Computed values

When Ti7NbO16 (titanium niobium oxide) [Immm, no. 71] is calculated with r2SCANh, the calculated energy band gap is 0.00 eV.

We ran r²SCAN on Bi15Sc16TcO48 (bismuth scandium technetium oxide) [R3, no. 146] and found that its calculated energy band gap is 0.97 eV.